Calculated properties

| Crystal | Case | Theory | Remark | Result |
|---|---|---|---|---|
| initially bare Mo(211), after adsorbing 16.5 Br per nm² | reaction 1/2 Br2(g) → Br(surface), 0.97 nm² cell | RPBE//r²SCAN+rVV10 | r2SCAN+rVV10 missed its lab check; a rebuilt layer, which a real surface needn't reach; r2SCAN+rVV10's magnetism here may be an artefact | mean reaction energy (from zero up to this coverage) -1.04 eV; mean reaction energy (from 12.4 per nm² up to this coverage) 0.06 eV |
| gaseous WCl5(thf) | name: pentachloro(tetrahydrofuran)tungsten | binary-encounter-Bethe (BEB) theory on G0W0 levels//ωB97X-D3(BJ) | not checked against measurements | peak total electron-impact ionization cross section 35.2 Å²; electron energy at the peak of the ionization cross section 70 eV |